Simulation summary

crystal & case & functional & remark & quadrupole coupling C_Q of ¹¹⁵In [MHz] \\
\hline
InGaZnO$_{4}$ in a low-density amorphous state at 4.75 g/cm³ & In atom (bonded to 5 O; 2.72 Å from the defect) at interstitial H (charge -1; as a hydroxyl; nearest metals Zn at 2.5 Å, In at 2.7 Å, In at 2.7 Å, Ga at 2.9 Å and Ga at 3.6 Å) & HSE06 on r2SCAN geometries & such values missed their lab check, which had only other elements; a learned potential made the glass; it may ionize in a larger cell; metals trap two of the electrons, and in HSE06 such forms are almost never as stable as charge +1 & -336 \\